DFT-HSE06 run on bixbyite indium(III) oxide, V_In-mediated Be_In diffusion, path: the lowest for long-range travel, charge -4 (remark: the pair may not be bound; a rival form or path lies close; not checked against measurements) finished: lowest principal value of the migration dipole tensor, P_saddle − ⟨P_ground⟩ with the ground state averaged over its orientations (positive when it dilates the lattice) = -3.6 eV, ΔP2 (ΔP1 ≤ ΔP2 ≤ ΔP3), principal values of the saddle-point elastic dipole minus the orientation-averaged ground-state dipole, positive = expansive = -0.4 eV, largest eigenvalue of ΔPij = Pij(saddle) − ⟨Pij(ground state)⟩ averaged over orientations (positive for lattice expansion) = 9.5 eV
RPBE run on Mo/Ti(0001) (single adatom, 1.5% biaxial compression) (remark: not checked against measurements; functionals disagree on its spin) finished: minimum activation energy for surface diffusion by hopping = 0.134 eV
rev-vdW-DF2 run on the reaction Mo(NH2)(CO)5* → Mo(CO)5* + NH2* on Mo/N-terminated β-Mo2N(001) (remark: this method missed its lab check) finished: forward activation barrier from the adsorbed reactant = 1.04 eV
r2SCAN+rVV10 run on H-terminated Si0.5Ge0.5(100)-(2×1) (one H per dimer atom), O atom (in C3H7O; bonded to C, and to Si of the surface) of reacted acetone (turned into C3H7O (with H from the slab, on Si)), surface coverage 0.82 nm⁻² (remark: one random arrangement of the alloy; other products may be lower) finished: d_O-C = 1.45 angstrom, d(O–Si_surf) = 1.65 angstrom, height along the surface normal, measured from the adsorbate-free slab's topmost heavy atom = 1.6 angstrom
r2SCAN ΔSCF on r2SCAN+rVV10 geometries run on clean (0001) surface of cobalt, surface Co atom (bonded to H and 9 Co, and to P of the adsorbate; 0.1 Å above the adsorbate-free surface's top heavy atom; one of 2 alike) beside reacted PH3 (split into PH2 (on Co) and H (on Co)), surface coverage 1.19 nm⁻² (remark: its lab check passed, but had no case like this; its calibration, in a metal, may not carry over; other products may be lower; about the mean of a spin-split line) finished: Co 2p3/2 XPS peak position on a Fermi-referenced binding-energy scale calibrated with one measured line = 778.39 eV
PBE0-D3(BJ)//ωB97X-D3(BJ) run on gas-phase dissociative ionization e⁻ + BuPO3H2 → CH3CH2CH2CH2P(O)OH⁺ + OH + 2 e⁻, parent molecule: butylphosphonic acid (remark: not checked against measurements) finished: thermochemical threshold at 0 K = 12.00 eV
r2SCAN+rVV10 run on Zn/Si co-substituted wurtzite GaN with cation-site fractions of 8.33% Zn and 8.33% Si, σ = 0, monodomain, single SQS configuration, Ga40Zn4Si4N48 (remark: this method missed its lab check) finished: d33 = 2.6 pm/V, d31 = -1.4 pm/V, d15 = -3.2 pm/V, d33,f piezo coefficient of a clamped thin film (c-axis direction) = 1.88 pm/V
HSE06 on r2SCAN geometries run on amorphous In-Ga-Zn-O (In:Ga:Zn = 10:1:1), Zn atom (bonded to 4 O; 3.20 Å from the defect) at an O vacancy holding one H (charge +1; as H on metal; the missing O was bonded to 3 In; nearest metals In at 2.1 Å, In at 2.3 Å, In at 2.4 Å, In at 2.9 Å and Zn at 3.2 Å) (remark: such values missed their lab check; a learned potential made the glass) finished: ⁶⁷Zn quadrupole coupling constant (C_Q) = 28.1 MHz
harmonic transition-state theory on rev-vdW-DF2 run on cleavage of one Al–Cl bond in adsorbed Al(N(CH3)2)Cl2 to give adsorbed Al(N(CH3)2)Cl and Cl on Al-terminated Al3Ti(110) (remark: this method missed its lab check on barriers) finished: log10(kf/s⁻¹) at 200 °C = 10.2, log10(kf/s⁻¹) at 300 °C = 10.6, log10(kf/s⁻¹) at 400 °C = 11.0, log10 of the reverse rate coefficient in s⁻¹ per surface site at 300 °C, for unit coverages of the reacting species = 12.0, log10 γ at 300 °C, γ = reaction probability per gas-surface collision = 0.0
RPBE//rev-vdW-DF2 run on the reaction Al(CH3CH(CH2)CH3)2I* → Al(CH3CH(CH2)CH3)I* + CH3CH(CH2)CH3* on Al/Sc-terminated Al3Sc(111) finished: TS energy vs. gas-phase reactant = 0.45 eV
LAK on r2SCAN geometries run on InGaZnO4 (amorphous), O atom (bonded to 3 In and 1 Zn at 2.02 to 2.34 Å), quenched sample no. 8, free of defects (remark: such values missed their lab check; a learned potential made the glass) finished: C_Q(¹⁷O) = -1.82 MHz
HSE06 ΔSCF on r2SCAN+rVV10 geometries run on gaseous 1,3-diisopropyltriazene (Htriaz), C atom (bonded to 3 H and C; C-C 1.53 Å; one of 2 alike), isolated molecule finished: C 1s binding energy (referenced to the vacuum level, calibrated to one measured line) = 290.51 eV, XPS chemical shift of C 1s vs. C bonded to 4 H in CH4(g) = -0.33 eV
LC-ωPBE-D3(BJ)/SMD//B3LYP-D4 with no outer waters and a literature proton hydration energy run on reaction [TaO(OH)3(H2O)2](aq) ⇌ [TaO(OH)4(H2O)]⁻(aq) + H⁺(aq) (remark: the same calculation in ωB97M-V/SMD missed its lab check; the method's mean absolute error on like measurements is 4.1 log units) finished: dissociation constant (pKa, 25 °C) = 7.0
PBE0-D3(BJ)/SMD//B3LYP-D4 with no outer waters run on aqueous conversion of [VO(C3H2O4)(OH)(H2O)2] (distorted octahedral, singlet, ligand bound by 2 carboxyl O) to [VO2(C3H3O4)(H2O)2] (trigonal bipyramidal, singlet, ligand bound by 1 carboxyl O, protonated at carboxyl O), balanced by liquid water; ligand, in any protonation state: malonate (remark: not checked against measurements) finished: standard free energy change ΔG° at 25 °C = 3.0 kJ mol⁻¹
r2SCAN on HSE06 geometries run on sinoite (disilicon dinitride oxide), O_N center, -2 charge state, S = 1/2, symmetry close to C1 (remark: this charge is never the stable one) finished: net unpaired spin on all nitrogen atoms combined = 0.18 electrons, net unpaired spin on all oxygen atoms combined = 0.13 electrons, net unpaired spin on all silicon atoms combined = 0.69 electrons
RPBE//rev-vdW-DF2 run on the reaction HCl* → Cl* + H* on Si-terminated ZrSi2(021) (axes c < a < b) (remark: the saddle is mainly another motion than the bond's breaking; the top lies below the separated reactants or products) finished: TS energy vs. gas-phase reactant = 0.15 eV